DFT results

We ran DFT-r2SCAN on rhombohedral Be27PoS26 [R3m] and found that its formation energy is -1.1 eV per atom.
When orthorhombic K3TaTe4 [Pmn21] is calculated with r2SCAN+rVV10, the net magnetic moment is 0.0 μB per atom.
We ran r2SCAN+U (on a learned potential's structures, which DFT didn't relax again where its forces were small, with any size correction from that potential's own relaxations) on α-Fe2O3 [R-3c] (ion: H, by: interstitial, directions: 3) and found that its migration barrier for interstitial H in all three directions is 0.68 eV.
We ran r2SCAN+rVV10 on triclinic Li3Zn4In2AlS10 [P1] and found that its volume is 20 Å³ per atom.
We ran r2SCAN+rVV10 on triclinic In14NbTe14 [P-1] and found that its calculated band gap is 0.3 eV.
We ran DFT-r2SCAN on AlAmN2 [Fdd2] and found that its largest atomic moment is 5.44 μB, its magnetisation is 1.29 T and its lead of parallel spins over the best other order is 30 meV per magnetic atom.
We ran DFT-r2SCAN on orthorhombic Re3Ir11Al16 [Cmmm] and found that its calculated band gap is 0.0 eV.
When tetragonal Cd2SnSiAs4 [I-4] is calculated with r2SCANh, the formation energy is -0.2 eV per atom.
We ran DFT-r2SCAN on a (10-1)-oriented surface of monoclinic Li4ZnTeO6 [C2] and found that its surface energy is 1.0 J/m².
When rhombohedral Hf21TlGeC14Sb13 [R3] is calculated with DFT-r2SCAN, the volume is 21 Å³ per atom.
We ran r2SCAN+rVV10 on orthorhombic SbC2N2F5 [Cmcm] and found that its formation energy is -1.2 eV per atom.
We ran DFT-r2SCAN on a (0001)-oriented surface of hexagonal Ti3Mo2SiC4 [P63/mmc] and found that its work function is 4.9 eV.
We ran DFT-r2SCAN on orthorhombic Ag4Hg4V3O12(AsO4) [Cmc21] and found that its formation energy is -1.3 eV per atom.
When monoclinic CsCa4Ta4VO16 [P21/c] is calculated with DFT-r2SCAN, the formation energy is -3.2 eV per atom.
We ran r2SCAN+rVV10 on orthorhombic Cs2AuH2 [Cmce] and found that its formation energy is -0.3 eV per atom.
We ran DFT-HSE06 on triclinic (NH4)2Cd(NH3)2(C2O4)Cl2 [P-1] and found that its calculated least direct gap is 5.01 eV and its calculated band gap with spin-orbit coupling is 4.98 eV.
When triclinic Li6Mg6In6Te17Se [P1] is calculated with derived from HSE06, and from the study of doping limits (r2SCAN, against HSE06's band edges), the span between the two doping limits is 0.75 eV.
When trigonal Cs4Rb2MgV2O8Te [P-3m1] is calculated with DFT-r2SCAN, the shear modulus is 12 GPa and the Young's modulus is 30 GPa.
We ran DFT-r2SCAN on rhombohedral Zn5I2O12 [R3] and found that its calculated band gap is 1.6 eV.
We ran r2SCAN+rVV10 on trigonal Hf15Ti4C16As4 [P-3m1] and found that its volume is 13 Å³ per atom.
When cubic AcCuO3 [Pm-3m] is calculated with r2SCAN+U, the shear modulus is 96 GPa and the Young's modulus is 242 GPa.
When rhombohedral Al2S3 [R-3c] is calculated with DFT-r2SCAN, the bulk modulus is 106 GPa.
We ran DFT-r2SCAN on RhTa2O6 [P42/mnm] and found that its net magnetic moment is 0.0 μB per atom.
When orthorhombic LiAlAs4 [F222] is calculated with r2SCAN+rVV10, the bulk modulus is 38 GPa.